* amorphous InGaZnO4, O atom (neighbours Ga at 1.81 Å (which has 4 O), In at 2.12 Å (6 O), In at 2.32 Å (6 O)), defect-free, quenched sample 5, 1 eV broadening, energy scale calibrated to ZnO's measured peak: r2SCAN with a full core hole (remark: such values missed their lab check; a learned potential made the glass) onset of the O K-edge absorption (where the cross-section reaches 0.25 Mb) 531.50 eV, centroid of the O K-edge absorption (over 528 to 548 eV) 538.62 eV, peak energy of the O K-edge absorption (1st of 5 peaks) 533.3 eV, peak energy of the O K-edge absorption (2nd of 5 peaks) 534.9 eV, peak energy of the O K-edge absorption (3rd of 5 peaks) 537.9 eV, peak energy of the O K-edge absorption (4th of 5 peaks) 542.9 eV